DFT results

With r2SCAN meta-GGA, we obtain for V(Al)^0 (site 1 of 2) in trigonal GaAl5P6 in P31m, #157 (calculated in a cell of 36 atoms) (remark: doubtful: the moment doesn't fit the electron count, so bands are partly filled on this k-mesh) a net spin magnetization integrated over the cell of 1.5 Bohr magnetons and a maximum local spin moment of 0.314 Bohr magnetons.
With HSE06 hybrid DFT, we obtain for the (110) surface plane of orthorhombic SrY3In2 in Pmc2_1, #26 (14.0 Å thick film) an E_vac − EF of 3.39 eV.
Calculations on orthorhombic Sc4ZrNi2Bi in Fmmm, #69 with r2SCAN meta-GGA yield a lattice parameter a of 9.840 Å, a unit-cell parameter b of 9.845 Å and a cell parameter along the c axis of 13.53 Å.
Calculations on an atomically thin sheet of orthorhombic Sb3AsS6 in Pmc2_1, #26 (layer count 1) with HSE06+D3(BJ) yield a calculated energy gap of 1.59 eV.
Calculations on Al2O3 in Cm with r2SCAN meta-GGA yield a lattice parameter a of 5.510 Å, a unit-cell parameter b of 9.676 Å and a cell parameter along the c axis of 4.928 Å.
With HSE06 hybrid DFT, we obtain for monoclinic Y4OsBr4 in C2/c, #15 a calculated largest gap near EF of 1.367 eV and a calculated HOMO-LUMO gap of 1.367 eV.
Calculations on the (001) surface plane of monoclinic Zn2ZrF8 in C2/m, #12 (8.5 Å thick film) with SCAN+rVV10 yield a calculated min. direct gap of 5.481 eV.
With HSE06 hybrid DFT, we obtain for Sr(K) in cubic K2LiAlH6 in Fm-3m, #225 (site fraction 1/8) (remark: doubtful: it includes the strain energy of another functional's geometry) a substitution energy of 0.35 eV.
Calculations on Zn(Sn) (site 4 of 4) in hexagonal Au2InSn3 in P-6m2, #187 (site fraction 1/18) with r2SCAN meta-GGA (remark: doubtful) yield a substitution energy of 0.26 eV.
Calculations on v(V)^0 (site 1 of 2) in monoclinic V4Mo5 in C2/m, #12 (V-rich case, periodic cell with 36 atoms) with r2SCAN meta-GGA yield a formation energy E_f of 3.83 eV.
Calculations on In(Sn) in tetragonal ordered Sn0.5Ge0.5O in P4/nmm, #129 (site fraction 1/8) with SCAN+rVV10 yield a net spin magnetization integrated over the cell of 0.925 Bohr magnetons and a maximum local spin moment of 0.189 Bohr magnetons.
Calculations on Sr(Ca) in monoclinic CaYSc2Se4 in P2/m, #10 (site fraction 1/4) with r2SCAN meta-GGA yield a lattice parameter a of 6.934 Å, a unit-cell parameter b of 3.991 Å, a cell parameter along the c axis of 6.937 Å, an average bond length at the dopant site (6 nearest neighbors) of 2.960 Å and a lattice volume change on a per-atom basis of 1.042 %.